Calculated properties

formula; space group; method; absorption of a small sphere in water (400 to 700 nm) [μm²/μm³]; absorption of a small sphere in water (700 to 1350 nm) [μm²/μm³]
LaMnCo2; #166; r2SCAN; 19; 4.9
Zr5Ru6In; #71; r2SCAN; 8.6; 3.8
MoSi2-type Zr2Pd; #139; r2SCAN; 14; 3.8
PdPt12Cu3; #123; r2SCAN; 13; 2.2
NpRhIr2B2; #65; r2SCAN; 13; 4.2
AgMgSn2Te4; #10; r2SCAN+rVV10; 7.4; 3.9
CaRhAs2; #129; r2SCAN; 22; 4.5
Ta3Nb3B4; Amm2; r2SCAN; 12; 4.6
NdCo2B2; I4/mmm; r2SCAN; 20; 5.6
Hf2ZrRu3; #123; r2SCAN; 11; 4.7
Y2Rh3Si; #166; r2SCAN; 14; 3.8
SrLa2MgCo; #123; r2SCAN; 23; 5.9
Ba2NiPt6Si; #166; r2SCAN; 14; 3.8
PdPtZnGa; #216; r2SCAN; 34; 2.4
Y2Ru3Si; P63/mmc; r2SCAN; 14; 4.1
LaYRh4In2; #187; r2SCAN; 17; 4.9
ZrPd9Bi2; #123; r2SCAN; 13; 3.9
SrIrGa2; #63; r2SCAN; 26; 6.0
Pd2CuAu4; #12; r2SCAN; 21; 5.3
Ti2Ta4W; #2; r2SCAN; 16; 4.4
Zr6NiTe2; #189; r2SCAN; 14; 4.6
Ca3PtGa3; #12; r2SCAN; 28; 6.3
YSc2Zr2; #127; r2SCAN; 13; 4.5
MoZn3; P63/mmc; r2SCAN; 11; 4.8